Calculated properties

1. KLiO (space group P2_13, no. 198): r2SCAN+rVV10 E_form -1.57 eV/atom
2. SrPt2Zn3 (space group P6/mmm, no. 191): r²SCAN E_form -0.67 eV/atom
3. titanium disulfide (space group R-3m, no. 166): r2SCAN+D4 smallest separation ΔE_min to the next band for near-edge hole states 0.00 eV, m_h* along the lightest direction 0.17 m_e, highest hole effective mass in any crystal direction 7.10 m_e, vertical energy spacing from the valence band edge to the next band below 0.00 eV, average in-plane m_e* 0.53 m_e
4. CdMnSe2 (space group P-4m2, no. 115): r2SCAN+rVV10 E_form -0.81 eV/atom
5. zinc indium sulfide (space group R3m, no. 160): r2SCAN+rVV10 vertical energy spacing from the valence band edge to the next band below 0.00 eV, smallest splitting between the lowest and next conduction bands near the conduction band minimum 0.39 eV, smallest separation ΔE_min to the next band for near-edge hole states 0.00 eV, mean effective mass m* of the heavier charge carrier 0.81 m_e, contrast between the preferred directions of electrons and holes 11.6
6. 1T-hafnium disulfide: a constant relaxation time in r2SCAN with spin-orbit coupling thermoelectric power for 10²¹ electrons/cm³ at 600 K assuming a constant relaxation time -140 μV K⁻¹, Seebeck coefficient at 600 K and a hole concentration of 10²¹ cm⁻³ in the constant relaxation time approximation 95 μV K⁻¹
7. LiMgVO4 (space group I2_12_12_1, no. 24): r²SCAN (remark: without LO-TO splitting) maximum zone-center phonon frequency (no LO-TO splitting) 866 cm-1
8. NaBa2As (space group R-3m, no. 166), element: Na: a learned potential, harmonic, on a structure that the potential relaxed and DFT didn't lowest Γ-point optical phonon frequency from a machine-learned potential (negative if imaginary) 65 cm-1, highest Γ-point phonon frequency without LO-TO splitting (machine-learning potential) 131 cm-1, lowest phonon frequency at cell-doubling wavevectors from a machine-learning potential (negative if imaginary) 17 cm-1, imaginary soft-mode frequency from an ML potential (most negative value, 0 if none) 0 cm-1, maximum phonon frequency (machine-learning potential) 151 cm-1, ⟨ω_ph⟩ (ML potential) 85 cm-1
9. titanite-type CaAlTaO5: HSE06 computed E_g 5.58 eV
10. Hg3HfCl6 (space group P-1, no. 2): HSE06+D3 net magnetic moment μ 0.00 μ_B/atom
11. BaIBr2 (space group C2/m, no. 12): HSE06 computed smallest direct gap 2.96 eV
12. Rb3TaO4 (space group P2_13, no. 198): r2SCAN+rVV10 net magnetic moment μ 0.00 μ_B/atom
13. Li2Hg2GeSe5 (space group C2, no. 5): r²SCAN V/N 25.8 Å³/atom
14. InSn3Ge4 (space group P-43m): r²SCAN V/N 28.8 Å³/atom
15. BaSbO2Cl (space group Cmcm, no. 63): r2SCAN+rVV10 theoretical density 5.27 g/cm3, formation energy ΔE_cp relative to the most competing phases -58 meV atom⁻¹, cohesive energy 4.80 eV/atom
16. ThHfO4 (space group C2/c, no. 15): r2SCAN with independent particles and HSE06's gap, at 589 nm n(589 nm) 2.05
17. NaMn2SbSe (space group I4mm, no. 107): r²SCAN electron effective mass for density of states calculations 1.97 m_e, minimum directional electron effective mass 0.99 m_e, effective electron mass m_n* in the direction of largest mass 2.88 m_e, vertical energy gap from the conduction band edge to the next band up 0.27 eV, valence-band DOS effective mass 1.81 m_e, m_h* along the lightest direction 0.29 m_e
18. zirconium trichloride (space group P6_3/mcm, no. 193): rev-vdW-DF2 theoretical density 3.11 g/cm3, formation energy ΔE_cp relative to the most competing phases 11 meV atom⁻¹, DOS(E_F) 0.36 per eV per atom [experimental value: ZrCl3 (hexagonal): density 3 g/cm³]
19. CaZn2AsP (space group P2/m, no. 10): G0W0 with spin-orbit coupling computed E_g 1.52 eV
20. PdAu (space group R-3m, no. 166): phonons alone in r2SCAN, at 300 K mean free path of conduction electrons at 300 K with the r2SCAN meta-GGA 35.2 nm
21. BaSnSbH (space group R3m, no. 160): HSE06 computed E_g 0.79 eV
22. SnAsBr (space group P3m1): HSE06 computed E_g 1.87 eV
23. CaSnI4 (space group Pmm2): r²SCAN average electron effective mass 0.26 m_e
24. PtGaAl (space group F-43m, no. 216): r²SCAN solar absorptance α_s (flat surface) 19 %, quasi-static Q_LSPR (−ε_1/ε_2) at 800 nm 3.35, optical reflectance for 800 nm light 91 %, visible light transmittance of a film 10 nm thick 54 %